DFT results

CaAu2GaGe (P4/nmm)
functional: HSE06
DOS near EF (about ±0.2 eV): 0.345 states/eV per atom

CaPd2Au4(101) surface (I4/mmm), 8.4 Å slab
functional: rev-vdW-DF2
remark: doubtful: it includes the strain energy of another functional's geometry
E_surf: 1.32 J/m2

Hf6PtP2(10-10) surface (P-62m), 12.7 Å slab
functional: MS-B86bl
electron work function: 3.72 eV

LaTaN2O(010) surface (P21/m), 7.8 Å slab
functional: PBEsol
CBM depth below vacuum: 1.91 eV